DFT results

tetradymite-type Hf2PTe2 (R-3m, rhombohedral) was studied in DFT (PBEsol), where its electrical resistivity of a square nanowire 8 nm wide at 300 K equals 43.4 μΩ-cm.

LiLaBi2 (P4/nmm, tetragonal) was studied in DFT (PBEsol), where its electrical resistivity of a square nanowire 8 nm wide at 300 K equals 47.1 μΩ-cm.

Ta2ReTc (Fm-3m, cubic) was studied in DFT (PBEsol), where its electrical resistivity of a square nanowire 8 nm wide at 300 K equals 20.3 μΩ-cm.

LuGaC (Cmcm) was studied in DFT (PBEsol), where its electrical resistivity of a square nanowire 8 nm wide at 300 K equals 38.6 μΩ-cm.

half-Heusler MgAuSn was studied in DFT (PBEsol), where its electrical resistivity of a square nanowire 8 nm wide at 300 K equals 19.8 μΩ-cm.

BaCo2In6Ga3 (P6/mmm, hexagonal) was studied in DFT (PBEsol), where its electrical resistivity of a square nanowire 8 nm wide at 300 K equals 42.9 μΩ-cm.

Ni5Be2H2 (I4/mmm) was studied in DFT (PBEsol), where its electrical resistivity of a square nanowire 8 nm wide at 300 K equals 13.7 μΩ-cm.

PdCd (P4/mmm) was studied in DFT (PBEsol), where its electrical resistivity of a square nanowire 8 nm wide at 300 K equals 13.1 μΩ-cm.